First-principles data

Within DD-RSH-CAM, Re on Hf's site in monoclinic HfO2 in P21/c (remark: spin-orbit coupling matters here, and is left out; less sure for a partly filled d or f shell) is found to have a transition level above valence band (-1/-4) of 5.88 eV and a transition level below conduction band (-1/-4) of 0.97 eV.
Within r2SCAN+rVV10, the reaction GaCl3(g) → GaCl2* + Cl* (dissociative adsorption; GaCl2 goes to the Ga atom and Cl to the As atom) at two top atoms that face each other across a trough (bare Ga and bare As) on clean (110)-oriented GaAs surface (1.35 nm² supercell) is found to have a zero-point correction to the activation barrier (from the adsorbed state) of -0.04 eV, a zero-point correction to the transition-state energy (relative to the separated reactants) of -0.01 eV, a zero-point correction to the adsorption energy before reaction of 0.03 eV and a zero-point correction to the reaction energy (from the separated reactants to the product) of 0.01 eV.
Within ωB97M-V/SMD//B3LYP-D4 with no outer waters, aqueous [Cu(C6H4O2)2]³⁻ (roughly seesaw, singlet, ligand bound by 4 phenolic O; ligand, in any protonation state: catecholate) is found to have a HOMO energy of -6.390 eV, a LUMO energy (may be a diffuse state) of 1.070 eV, a continuum solvation energy of -1540.8 kJ/mol and a dipole moment (about the center of mass) of 0.24 D.
Within HSE06-D3(BJ)//r2SCAN+rVV10, the reaction N-H* + Ti(C5Me5)(OMe)3 → N-Ti(C5Me5)(OMe)2* + MeOH (first ligand exchange) on NH<sub>2</sub>/NH-terminated β-Si<sub>3</sub>N<sub>4</sub>(0001) (6.0 and 6.0 nm⁻², respectively) (cell area 1.50 nm²) is found to have a lowest unoccupied level of the slab (after the step, with any gaseous product gone, relative to vacuum) of -0.97 eV.